r2SCAN gives Al₂Ru₃Mo (space group No. 123) an E_f of -0.52 eV per atom.